compound  system  method  remark  result
interstitial hydrogen in amorphous indium hafnium zinc oxide (In:Hf:Zn = 3:1:2)  site-averaged value  HSE06 (relaxed in HSE06) + transition-state theory with r²SCAN prefactors  a learned potential made the glass; not checked against measurements  log10 of the lowest-barrier hop's rate per second (charge +1, the proton moves to another O, at 100 °C) 5.2; log10 of the lowest-barrier hop's rate per second (charge +1, the proton moves to another O, at 250 °C) 7.4
H_O (one H on an O site) in amorphous Ga-Sn-Zn oxide with Ga:Sn:Zn = 1:2:4  site-averaged value  HISS + transition-state theory with r²SCAN prefactors  a learned potential made the glass; not checked against measurements  log10 of the lowest-barrier hop's rate per second (charge +1, H moves among the metals, at 100 °C) -8.8; log10 of the lowest-barrier hop's rate per second (charge +1, H moves among the metals, at 250 °C) -2.5; log10 of the lowest-barrier hop's rate per second (charge +1, H moves among the metals, at 400 °C) 1.0
Cl on O's site in amorphous Ga-Zn oxide (Ga:Zn = 1:1)  mean over sites  HISS + transition-state theory with r²SCAN prefactors  a learned potential made the glass; not checked against measurements; a lower hop is often missed; one hop doesn't show how mobile it is  log10 of the lowest-barrier hop's rate per second (charge +1, Cl moves to another place, at 100 °C) -9.4; log10 of the lowest-barrier hop's rate per second (charge +1, Cl moves to another place, at 250 °C) -2.9; log10 of the lowest-barrier hop's rate per second (charge +1, Cl moves to another place, at 400 °C) 0.7
V_O + 2H defect complex in low-density amorphous InGaZnO4 (4.75 g cm⁻³)  site-averaged value  HSE06 + transition-state theory with r²SCAN prefactors  a learned potential made the glass; not checked against measurements  log10 of the lowest-barrier hop's rate per second (charge 0, H moves among the metals, at 100 °C) 2.9; log10 of the lowest-barrier hop's rate per second (charge 0, H moves among the metals, at 250 °C) 5.9; log10 of the lowest-barrier hop's rate per second (charge 0, H moves among the metals, at 400 °C) 7.5
substitutional F on the O site in amorphous In-Ga-O (In:Ga = 3:1)  site-averaged value  r²SCAN + transition-state theory  a learned potential made the glass; not checked against measurements; a lower hop is often missed; one hop doesn't show how mobile it is  log10 of the lowest-barrier hop's rate per second (charge +1, F moves to another place, at 100 °C) -10.7; log10 of the lowest-barrier hop's rate per second (charge +1, F moves to another place, at 250 °C) -3.8; log10 of the lowest-barrier hop's rate per second (charge +1, F moves to another place, at 400 °C) -0.1
H_i in a-In-Ga-O (In:Ga = 1:5)  site-averaged value  HISS + transition-state theory with r²SCAN prefactors  a learned potential made the glass; not checked against measurements; in r2SCAN it would probably ionise first at some sites  log10 of the lowest-barrier hop's rate per second (charge -1, H moves among the metals, at 100 °C) 1.2
O-site vacancy in amorphous quaternary In–Ga–Sn–O, In:Ga:Sn = 1:1:1  site-averaged value  r²SCAN + transition-state theory  a learned potential made the glass; not checked against measurements  log10 of the lowest-barrier hop's rate per second (charge +2, the vacancy moves, at 100 °C) 2.9; log10 of the lowest-barrier hop's rate per second (charge +2, the vacancy moves, at 250 °C) 5.8; log10 of the lowest-barrier hop's rate per second (charge +2, the vacancy moves, at 400 °C) 7.4
H_i in a-In-Ga-O (In:Ga = 1:2)  site-averaged value  HISS + transition-state theory with r²SCAN prefactors  a learned potential made the glass; not checked against measurements; in r2SCAN it would probably ionise first at some sites; leaves out hops that are too fast for the theory, which lowers the mean  log10 of the lowest-barrier hop's rate per second (charge -1, H moves among the metals, at 100 °C) -0.5
interstitial O in amorphous In-Ga-Zn oxide (In:Ga:Zn = 3:1:2)  mean over sites  HSE06 + transition-state theory with r²SCAN prefactors  a learned potential made the glass; not checked against measurements; it may sooner change its charge at most sites; a lower hop is often missed  log10 of the lowest-barrier hop's rate per second (charge 0, the O-O bond passes to another pair of O, at 100 °C) -5.5; log10 of the lowest-barrier hop's rate per second (charge 0, the O-O bond passes to another pair of O, at 250 °C) -0.2; log10 of the lowest-barrier hop's rate per second (charge 0, the O-O bond passes to another pair of O, at 400 °C) 2.8
substitutional Cl on the O site in amorphous In-Zn-O (In:Zn = 2:1)  site-averaged value  HSE06 (relaxed in HSE06) + transition-state theory with r²SCAN prefactors  a learned potential made the glass; not checked against measurements; only 4 of 8 sites gave a value; a lower hop is often missed; one hop doesn't show how mobile it is  log10 of the lowest-barrier hop's rate per second (charge +1, Cl moves to another place, at 100 °C) -7.7; log10 of the lowest-barrier hop's rate per second (charge +1, Cl moves to another place, at 250 °C) -1.6; log10 of the lowest-barrier hop's rate per second (charge +1, Cl moves to another place, at 400 °C) 1.7